Computed values

compound; symmetry; theory; result
Mo₂CuAl; P4/mmm; GGA-PBEsol; volume 14.2 Å³/atom
SnGe₃C₂; P3m1; r²SCAN; "lattice constant a 3.610 Å; lattice constant c 9.030 Å; density 5.877 g/cm³; mean distance to the nearest neighbour 2.050 Å; shortest distance from Sn to its first shell of neighbours 2.215 Å; longest distance from Sn to its first shell of neighbours 2.215 Å"